r²SCAN on r²SCAN+rVV10 geometries predicts that a surface O atom (bonded to H, and to C of the adsorbate; accepting an H bond from O, donating an H bond to O; 0.8 Å above the adsorbate-free surface's top heavy atom) beside reacted C2F4 (turned into C2HF4O (with OH from the slab, on Si)) on (101)-oriented α-cristobalite SiO₂ with a single-silanol surface concentration of 4.9 × 10¹⁴ cm⁻² (0.61 nm⁻² coverage) (remark: other products may be lower) has a Bader charge of O (ground state) of -1.26 e and a Bader charge of O (with the core hole, counting its charge) of -0.73 e.